Computed values

1. reconstructed amorphous Al2O3 with F, one impact of a neutral 35 eV Ar atom, incident along the normal, aimed at a point 0.1 Å from the highest Al atom, on a line that passes 0.84 Å from F 1.3 Å above the top and 0.10 Å from Al at the top, slab at 0 K, depths below the host's highest atom, negative above it: r2SCAN molecular dynamics (remark: one trajectory, not a mean; a learned potential made the glass) projectile KE after 31.2 fs 7.72 eV, projectile KE after 46.4 fs 2.36 eV, projectile KE after 66.8 fs 1.74 eV, projectile KE after 93.5 fs 1.21 eV, projectile KE after 118.8 fs 1.41 eV, projectile KE after 142.5 fs 1.40 eV
2. zircon (ZrSiO4), Mo_Si: DD-RSH-CAM (remark: less sure for a partly filled d or f shell) (2+/+) level relative to the valence band maximum 3.62 eV, (2+/+) level's depth below the conduction band minimum 4.38 eV, (+/0) level relative to the valence band maximum 4.34 eV, (+/0) level's depth below the conduction band minimum 3.66 eV, (0/−) level relative to the valence band maximum 5.83 eV, (0/−) level's depth below the conduction band minimum 2.17 eV